Q: What does r2SCAN meta-GGA give for FeHf5Sn3 in P6_3/mcm?
A: The unsigned on-site spin magnetic moment (Fe, w/ SOC) is 2.22 Bohr magnetons and the total spin magnetic moment with spin-orbit coupling is 1.19 μB per formula unit.

Task: estimate the r2SCAN meta-GGA result for GaMgSc2 in P4/mmm.
Answer: nearest-neighbour bond length d(Sc–Ga) 2.92 angstrom and nearest-neighbour bond length d(Sc–Mg) 3.07 angstrom